Task: estimate the r2SCAN+rVV10 result for P6/mmm TaB2(0001) on Cm AlGa3N4(010) [wurtzite (11-20)] (remark: this method failed a lab check: work of separation).
Answer: work of interfacial separation 3.00 J/m²

Task: estimate the r2SCAN+rVV10 result for ScS(100) covered by PtGe₂(010).
Answer: work of interfacial separation 1.42 J/m², d_min (film–substrate) 2.71 angstrom and CPD 2.03 eV

Q: What does r2SCAN+rVV10 give for WSe₂(0001) covered by MgF₂(101)?
A: The work of interfacial separation is 0.28 J/m², the d_min (film–substrate) is 3.07 angstrom and the dipole potential step across the interface is 0.26 eV.

Q: What does r2SCAN+rVV10 give for Li(110) on a B-terminated aluminium diboride-type HfB₂(0001) substrate?
A: The work of separation (WoS) is 4.49 J/m², the W_adh (upper limit 2 × metal surface energy) is 1.10 J/m², the angle of contact is 0 ° and the interfacial separation is 1.46 angstrom.

Q: What does r2SCAN+rVV10 give for Co(0001) on a rock salt-type SrO(001) substrate (remark: this method failed a lab check: a work of adhesion's change between two substrates)?
A: The work of separation (WoS) is 1.00 J/m², the W_adh (upper limit 2 × metal surface energy) is 1.00 J/m² and the angle of contact is 127 °.

Task: estimate the r2SCAN+rVV10 result for BAs(110) covered by ZrNi₃(101̄1) (remark: this method failed a lab check: work of separation).
Answer: work of interfacial separation 3.57 J/m²

Q: What does r2SCAN+rVV10 give for P63/mmc Tl(10-11) on P63/mmc La(0001)?
A: The work of interfacial separation is 1.66 J/m², the d_min (film–substrate) is 3.27 angstrom and the CPD is 0.34 eV.

Q: What does r2SCAN+rVV10 give for HfSe₃(001) covered by Ca₂Nb₂O₇(110)?
A: The work of interfacial separation is 0.28 J/m², the d_min (film–substrate) is 2.95 angstrom and the dipole potential step across the interface is 0.37 eV.

Task: estimate the r2SCAN+rVV10 result for PtP₂(100) covered by NaHoS₂(101̄4).
Answer: work of interfacial separation 0.78 J/m², d_min (film–substrate) 2.23 angstrom and dipole potential step across the interface -2.16 eV

Q: What does r2SCAN+rVV10 give for P63mc GaN(10-10) on P63mc BeO(0001)A?
A: The work of interfacial separation is 1.53 J/m², the d_min (film–substrate) is 1.71 angstrom and the dipole potential step across the interface is 1.20 eV.

Task: estimate the r2SCAN+rVV10 result for F-43m GaSb(110) on P63/m Si3N4(11-20).
Answer: work of interfacial separation 1.46 J/m², d_min (film–substrate) 1.97 angstrom and dipole potential step across the interface -2.41 eV

Q: What does r2SCAN+rVV10 give for rhombohedral Ga₂O₃(0001) covered by Ca₂Ge(100)?
A: The work of interfacial separation is 2.75 J/m², the d_min (film–substrate) is 2.22 angstrom and the dipole potential step across the interface is -1.97 eV.